Computed values

Q: What does G0W0@r²SCAN give for trigonal Ge₄S₅ (P3̄m1, #164) (start: r²SCAN)?
A: The excited-electron lifetime at 2 eV from one-shot GW is 14.0 fs, the electron inelastic mean free path λ at 2 eV in the G0W0 approximation is 5.9 nm, the τ_h at 2 eV (G₀W₀) is 5.1 fs, the inelastic scattering length of holes at 2 eV in the G0W0 approximation is 2.9 nm and the electron inelastic mean free path λ at 5 eV in the G0W0 approximation is 0.9 nm.